Crystal, Case, Method, Remark, Result
amorphous In-Ga-Zn oxide (In:Ga:Zn = 10:1:1), "In atom (bonded to 5 O; 3.94 Å from the defect) at an O vacancy holding one H (charge -1; as H on metal; the missing O was bonded to 3 In; nearest metals Ga at 1.6 Å, In at 2.1 Å, In at 2.1 Å, In at 2.2 Å and In at 3.9 Å)", r2SCAN, "such values missed their lab check, which had only other elements; a learned potential made the glass; it may ionize in a larger cell; metals trap two of the electrons, and in HSE06 such forms are almost never as stable as charge +1", ¹¹⁵In C_Q -155 MHz; EFG asymmetry parameter η 0.81
amorphous In-Zn mixed oxide with a molar In-to-Zn ratio of 5:1, "In atom (bonded to 5 O at 2.06 to 2.22 Å), pristine, quenched model 2", r2SCAN, "such values missed their lab check, which had only other elements; a learned potential made the glass", ¹¹⁵In C_Q 123 MHz; EFG asymmetry parameter η 0.68
amorphous In-Ga mixed oxide with a molar In-to-Ga ratio of 1:2, "In atom (bonded to 6 O at 2.09 to 2.62 Å), pristine, quenched model 2", r2SCAN, "such values missed their lab check, which had only other elements; a learned potential made the glass", ¹¹⁵In C_Q 247 MHz; EFG asymmetry parameter η 0.39
amorphous In-Zn mixed oxide with a molar In-to-Zn ratio of 1:1, "In atom (bonded to 5 O; to 6 O without the defect; 2.60 Å from the defect) at an O vacancy (charge +2; the missing O was bonded to 3 In and 1 Zn; nearest metals In at 2.1 Å, Zn at 2.5 Å, In at 2.6 Å, In at 2.6 Å and In at 3.5 Å)", LAK on r²SCAN geometries, "such values missed their lab check, which had only other elements; a learned potential made the glass; includes a lasting rearrangement of the glass", ¹¹⁵In C_Q -205 MHz
InGaZnO4 quenched into the amorphous state at 3 K ps⁻¹, "In atom (bonded to 5 O; 3.11 Å from the defect) at interstitial H (charge -1; as H on metal; nearest metals Zn at 1.6 Å, Zn at 1.8 Å, Ga at 2.8 Å, Ga at 3.0 Å and In at 3.1 Å)", r2SCAN, "such values missed their lab check, which had only other elements; a learned potential made the glass; usually not the lowest form at this charge; the sign means little, as η is near 1", ¹¹⁵In C_Q -221 MHz; EFG asymmetry parameter η 0.91
am-In2O3, "In atom (bonded to 5 O; 3.17 Å from the defect) at an O vacancy holding one H (charge -1; as H on metal; the missing O was bonded to 3 In; nearest metals In at 2.1 Å, In at 2.4 Å, In at 2.5 Å, In at 3.2 Å and In at 3.6 Å)", r2SCAN, "such values missed their lab check, which had only other elements; a learned potential made the glass; it may ionize in a larger cell; metals trap two of the electrons, and in HSE06 such forms are almost never as stable as charge +1; includes a lasting rearrangement of the glass", ¹¹⁵In C_Q 188 MHz; EFG asymmetry parameter η 0.77
amorphous In-Ga-Zn-O (In:Ga:Zn = 5:1:3), "In atom (bonded to 5 O at 2.08 to 2.24 Å), pristine, quenched model 3", r²SCAN with semicore states, "such values missed their lab check, which had only other elements; a learned potential made the glass", ¹¹⁵In C_Q -214 MHz
amorphous In-Ga-Zn oxide (In:Ga:Zn = 4:2:3), "In atom (bonded to 7 O; 3.69 Å from the defect) at an O vacancy holding one H (charge +1; as H on metal; the missing O was bonded to 2 In and 2 Zn; nearest metals Zn at 1.8 Å, Zn at 1.9 Å, In at 2.0 Å, In at 2.6 Å and In at 3.7 Å)", LAK on r²SCAN geometries, "such values missed their lab check, which had only other elements; a learned potential made the glass", ¹¹⁵In C_Q -140 MHz
amorphous In-Ga-Zn-O (In:Ga:Zn = 2:1:1), "In atom (bonded to 4 O at 1.99 to 2.09 Å), pristine, quenched model 5", HSE06 on r²SCAN geometries, "such values missed their lab check, which had only other elements; a learned potential made the glass", ¹¹⁵In C_Q -223 MHz
amorphous In-Ga-Zn-O (In:Ga:Zn = 2:2:1), "In atom (bonded to 5 O at 2.09 to 2.22 Å), pristine, quenched model 4", r2SCAN, "such values missed their lab check, which had only other elements; a learned potential made the glass", ¹¹⁵In C_Q 123 MHz; EFG asymmetry parameter η 0.43
amorphous In-Ga-Zn-O (In:Ga:Zn = 4:1:1), "In atom (bonded to 6 O; 3.34 Å from the defect) at an O vacancy (charge +2; the missing O was bonded to 3 In and 1 Ga; nearest metals Ga at 1.6 Å, In at 2.1 Å, In at 2.5 Å, In at 2.8 Å and In at 3.3 Å)", r2SCAN, "such values missed their lab check, which had only other elements; a learned potential made the glass", ¹¹⁵In C_Q -81 MHz; EFG asymmetry parameter η 0.31
amorphous In-Ga-Zn-O (In:Ga:Zn = 3:2:1), "In atom (bonded to 5 O; 3.83 Å from the defect) at an O vacancy (charge +2; the missing O was bonded to 3 In and 1 Ga; nearest metals Ga at 2.1 Å, In at 2.3 Å, In at 2.4 Å, In at 2.8 Å and Zn at 2.9 Å)", HSE06 on r²SCAN geometries, "such values missed their lab check, which had only other elements; a learned potential made the glass; includes a lasting rearrangement of the glass", ¹¹⁵In C_Q -210 MHz
amorphous In-Ga-Zn-O (In:Ga:Zn = 1:2:1), "In atom (bonded to 6 O at 2.06 to 2.42 Å), pristine, quenched model 4", r2SCAN, "such values missed their lab check, which had only other elements; a learned potential made the glass", ¹¹⁵In C_Q 205 MHz; EFG asymmetry parameter η 0.40
amorphous In-Ga-Zn oxide (In:Ga:Zn = 3:1:2), "In atom (neighbours O at 2.12, 2.23, 2.25, 2.25 and 2.32 Å; H at 1.78 Å; nearest metal Zn at 3.06 Å; 1.78 Å from the defect) at interstitial H (charge -1; as H on metal; nearest metals In at 1.8 Å, In at 2.0 Å, In at 2.8 Å, In at 3.0 Å and In at 3.4 Å)", HSE06 on r²SCAN geometries, "such values missed their lab check, which had only other elements; a learned potential made the glass; usually not the lowest form at this charge; includes a lasting rearrangement of the glass", ¹¹⁵In C_Q -290 MHz; EFG asymmetry parameter η 0.43
amorphous In-Zn oxide (In:Zn = 1:3), "In atom (bonded to 6 O; 3.59 Å from the defect) at interstitial H (charge -1; as H on metal; nearest metals Zn at 1.6 Å, Zn at 1.8 Å, In at 2.2 Å, Zn at 2.6 Å and Zn at 3.4 Å)", HSE06 on r²SCAN geometries, "such values missed their lab check, which had only other elements; a learned potential made the glass; usually not the lowest form at this charge; includes a lasting rearrangement of the glass", ¹¹⁵In C_Q 132 MHz
amorphous In-Ga-Zn oxide (In:Ga:Zn = 5:1:6), "In atom (bonded to 5 O; 3.97 Å from the defect) at an O vacancy holding one H (charge -1; as H on metal; the missing O was bonded to 1 In, 1 Ga and 2 Zn; nearest metals Zn at 1.9 Å, Ga at 1.9 Å, In at 2.2 Å, Zn at 2.3 Å and Zn at 3.4 Å)", r2SCAN, "such values missed their lab check, which had only other elements; a learned potential made the glass; it may ionize in a larger cell; metals trap two of the electrons, and in HSE06 such forms are almost never as stable as charge +1; the sign means little, as η is near 1", ¹¹⁵In C_Q 144 MHz; EFG asymmetry parameter η 1
amorphous In-Ga-Zn-O (In:Ga:Zn = 1:1:2), "In atom (with a share of the trapped electrons; neighbours O at 2.10, 2.20 and 2.21 Å; nearest metal In at 2.86 Å; 1.7 Å from the defect) at an O vacancy holding one H (charge -1; as H on metal; the missing O was bonded to 1 In, 1 Ga and 2 Zn; nearest metals In at 1.7 Å, In at 2.1 Å, Zn at 2.2 Å, Ga at 2.7 Å and Zn at 3.2 Å)", r2SCAN, "such values missed their lab check, which had only other elements; a learned potential made the glass; metals trap two of the electrons, and in HSE06 such forms are almost never as stable as charge +1; includes a lasting rearrangement of the glass", ¹¹⁵In C_Q -255 MHz; EFG asymmetry parameter η 0.41
amorphous In-Ga mixed oxide with a molar In-to-Ga ratio of 2:1, "In atom (bonded to 6 O; 3.26 Å from the defect) at interstitial H (charge -1; as a hydroxyl; nearest metals In at 2.5 Å, Ga at 2.5 Å, In at 2.6 Å, In at 2.6 Å and In at 2.9 Å)", HSE06 on r²SCAN geometries, "such values missed their lab check, which had only other elements; a learned potential made the glass; it may ionize in a larger cell; metals trap two of the electrons, and in HSE06 such forms are almost never as stable as charge +1; includes a lasting rearrangement of the glass", ¹¹⁵In C_Q 263 MHz
amorphous In-Ga mixed oxide with a molar In-to-Ga ratio of 3:1, "In atom (bonded to 5 O at 2.13 to 2.20 Å), pristine, quenched model 1", HSE06 on r²SCAN geometries, "such values missed their lab check, which had only other elements; a learned potential made the glass", ¹¹⁵In C_Q 170 MHz
amorphous In-Zn mixed oxide with a molar In-to-Zn ratio of 1:5, "In atom (bonded to 5 O; 2.91 Å from the defect) at interstitial H (charge -1; as a hydroxyl; nearest metals Zn at 2.4 Å, Zn at 2.5 Å, In at 2.6 Å, Zn at 2.7 Å and In at 2.9 Å)", r2SCAN, "such values missed their lab check, which had only other elements; a learned potential made the glass; it may ionize in a larger cell; metals trap two of the electrons, and in HSE06 such forms are almost never as stable as charge +1", ¹¹⁵In C_Q -165 MHz; EFG asymmetry parameter η 0.82
amorphous In-Ga mixed oxide with a molar In-to-Ga ratio of 1:1, "In atom (bonded to 5 O at 2.04 to 2.16 Å) (the lower in coupling of 2 such), pristine, quenched model 4", HSE06 on r²SCAN geometries, "such values missed their lab check, which had only other elements; a learned potential made the glass; the sign means little, as η is near 1", ¹¹⁵In C_Q -189 MHz
amorphous In-Ga-Zn-O (In:Ga:Zn = 1:3:2), "In atom (bonded to 6 O; 2.68 Å from the defect) at interstitial H (charge +1; as a hydroxyl; nearest metals Zn at 2.5 Å, In at 2.7 Å, Zn at 2.8 Å, Ga at 3.0 Å and Zn at 3.0 Å)", LAK on r²SCAN geometries, "such values missed their lab check, which had only other elements; a learned potential made the glass", ¹¹⁵In C_Q 300 MHz
amorphous In-Ga-Zn-O (In:Ga:Zn = 2:3:1), "In atom (bonded to 6 O; 3.44 Å from the defect) at an O vacancy holding two H (charge 0; as two H on metals; the missing O was bonded to 2 In, 1 Ga and 1 Zn; nearest metals In at 1.8 Å, Ga at 2.1 Å, Zn at 2.4 Å, In at 2.4 Å and In at 3.4 Å)", r2SCAN, "such values missed their lab check, which had only other elements; a learned potential made the glass", ¹¹⁵In C_Q 138 MHz; EFG asymmetry parameter η 0.27
amorphous In-Ga-Zn oxide (In:Ga:Zn = 1:1:4), "In atom (bonded to 5 O; to 6 O without the defect; 3.54 Å from the defect) at an O vacancy (charge 0; the missing O was bonded to 4 Zn; nearest metals Zn at 1.5 Å, Zn at 1.8 Å, Zn at 1.9 Å, Zn at 3.2 Å and Zn at 3.3 Å)", HSE06 on r²SCAN geometries, "such values missed their lab check, which had only other elements; a learned potential made the glass", ¹¹⁵In C_Q -196 MHz
amorphous In-Ga-Zn-O (In:Ga:Zn = 3:1:1), "In atom (bonded to 5 O; 2.63 Å from the defect) at interstitial H (charge +1; as a hydroxyl; nearest metals Ga at 2.6 Å, In at 2.6 Å, In at 2.6 Å, In at 3.0 Å and Zn at 3.2 Å)", LAK on r²SCAN geometries, "such values missed their lab check, which had only other elements; a learned potential made the glass", ¹¹⁵In C_Q 241 MHz